r2SCAN gives CrFeSi2 (No. 4) a D_calc of 5.87 g/cm³, an energy above the convex hull of competing phases of 47 meV per atom, a cohesive energy E_c of 4.58 eV/atom and a density of states at the Fermi level of 0.23 per eV per atom. PBEsol, for the best-conducting or the mean polarisation predicts that Au3Ca2Ga2 (No. 63) (wavelength: 555, thickness: 200) (remark: above a zero of ε1 at 2.26 eV that is too damped to count) has a lowest plasmon resonance energy (max-conductivity or avg. polarization) of 11.87 eV. r2SCAN predicts that Co2FeMn (No. 123) has a largest local moment of 3.12 μB, a magnetic polarization J of 2.30 T, a magnitude of the spin polarization at the Fermi level of 46 % and an energy by which FM order is favored over the best competing order of 191 meV per magnetic atom. r2SCANh gives BiCl2NdO2 (No. 99) a static dielectric constant of 25. r2SCANh gives As2O9W2 (No. 64) (remark: without LO-TO splitting) a highest optical phonon frequency at Γ of 1013 cm^-1. AMSET without the carriers' screening of phonons (r2SCAN's bands fitted to HSE06's, with spin-orbit coupling) predicts that Bi2SSe2 (No. 166) has a ratio of POP to total scattering rate for holes in the pristine crystal at T = 600 K of 96 %, an AMSET peak σS² along the most favorable axis divided by σS² along the least favorable axis at equal p-type doping and 600 K of 1.1, a maximum p-type power factor along the best axis at 600 K from AMSET of 10.6 μW/(cm K²), a p-type conductivity at p = 10¹⁹ cm⁻³ and 600 K (AMSET) of 44 S/cm and an AMSET carrier mobility at a p-type doping level of 10¹⁹ cm⁻³ and T = 600 K of 27 cm² V⁻¹ s⁻¹. r2SCAN+rVV10 with independent particles and HSE06's gap, where absorption reaches 1 per μm gives InS3Si (No. 162) (remark: by direct transitions alone, 0.82 eV above the indirect gap) a threshold energy hν for an absorption coefficient of 1 per micron of 2.93 eV. r2SCAN predicts that Ir2MgSi2 (No. 139) has a formation energy per atom of -0.7 eV/atom.